crystal, space group, theory, remark, electron effective mass [m_e]
Rb2Li2HfSe4, C222, PBEsol, doubtful: two programs disagree under PBEsol, 0.97